DFT results

Compound, Case, Theory, Bader charge of the Mg atom [e], Total Bader charge of the ligands [e], Outward displacement of the Mg atom [Å], Length of the Mg atom's shortest bond to the surface [Å], Number of the Mg atom's remaining bonds to the surface
MgCl2(10-14) slab, "top Mg atom (originally bonded to 5 Cl) carrying 1 N2H4, 1.56 nm² surface cell", r²SCAN+rVV10, 1.74, 0.01, 0.27, 2.44, 5